Computed values

| Compound | Symmetry | System | Theory | Remark | Result |
|---|---|---|---|---|---|
| Hf$_{0.5}$Zr$_{0.5}$O$_{2}$/SiO$_{2}$/Si(001) | - | Hf atom (bonded to 1 H at 1.86 Å and 6 O at 2.00 to 2.52 Å; bonded to the added H; 0.9 Å into the amorphous SiO2 from the SiO2/Hf0.5Zr0.5O2 interface nearest the channel's lower face) at interstitial H (charge -1; 1.8 Å into the amorphous SiO2 from the SiO2/Hf0.5Zr0.5O2 interface nearest the channel's lower face) in a stack | r²SCAN ΔSCF on HSE06 geometries | atoms' shifts narrowly missed their lab check; one small model of the interface; without the defect, a final state kept from drawing electrons into an empty level; a final state kept from drawing electrons into an empty level; the frozen core made Hf's shifts 21% too large in test molecules | change in the same atom's Hf 4f binding energy on introducing the defect -1.09 eV |
| amorphous Al$_{2}$O$_{3}$ with an amorphous HfO$_{2}$ overlayer | - | Hf atom (bonded to 7 O at 2.02 to 2.36 Å; 1.7 Å from the defect's centre; 0.6 Å into the amorphous HfO2 from the interface) at an O vacancy (charge +2; 0.5 Å into the amorphous HfO2 from the interface) in a stack | HSE06 ΔSCF | atoms' shifts narrowly missed their lab check; one small model of the interface; includes a wider rearrangement of the stack; atoms move off their sites; the frozen core made Hf's shifts 21% too large in test molecules | hafnium 4f binding energy minus its average over the interior of the amorphous HfO$_{2}$ lacking the defect 0.77 eV |
| monoclinic hafnia | P2$_{1}$/c | F$_{O}$–Lu$_{Hf}$, charge 0, on the O site with 3 Hf at 2.04 to 2.14 Å, atom: Hf with 6 O at 2.03 to 2.22 Å and 1 F at 2.11 Å, 2.1 Å from the defect | r²SCAN ΔSCF | such values missed their lab check, which had only other elements; the frozen core may make Hf's shifts 10 to 20% too large | Hf 4f BE shift vs. pristine crystal 0.28 eV; initial-state Hf 4f binding-energy shift with respect to the pristine crystal 0.25 eV; screening contribution to the Hf 4f binding-energy shift with respect to the pristine crystal 0.03 eV |